Calculated properties

* Ag4CdFe2SnO8 in P2/c: r²SCAN formation energy -1.08 eV per atom
* NaMg6NiO8 in I4/mmm: r2SCAN+U formation energy -2.61 eV per atom
* GeSi3 in R-3: r²SCAN formation energy 0.19 eV per atom
* CuSc2O4 in P212121: r²SCAN formation energy -2.86 eV per atom
* LaAgMgSe3 in Pnma: r2SCAN+rVV10 formation energy -1.42 eV per atom
* AgAu7Ir4W4Se24 in P21/m, spin-unpolarized: r2SCAN+rVV10 formation energy -0.28 eV per atom
* TiMn2Rh in P4mm: r²SCAN formation energy -0.42 eV per atom
* Y7B in Amm2: r²SCAN formation energy -0.10 eV per atom
* Zn3AlSb3 in P-6m2: r2SCAN+rVV10 formation energy 0.13 eV per atom
* InTaO in P1: r²SCAN formation energy -1.42 eV per atom
* Ca2SmMgN3 in P4/mmm: r²SCAN formation energy -1.04 eV per atom
* PbRu2O6 in P-31m: HSE06 formation energy -1.00 eV per atom